DFT results

[PBEsol] RbLiI2O6 (space group Pm): formation energy = -1.01 eV/atom
[OFR2] MgPd2Zn (space group P4/mmm): formation energy = -0.62 eV/atom
[PBEsol+DMFT] Heusler FeCo2Ge: largest lasting moment of a d shell in the paramagnet = 2.573 μB, largest instantaneous moment of a d shell = 2.760 μB
[r2SCAN] Ti2TaAl5 (space group Pmmm): bulk modulus = 129 GPa